DFT results

formula	symmetry	functional	N(E) within ~0.2 eV of E_F [states/eV per atom]
VTaGe	I4/mmm	HSE06	0.531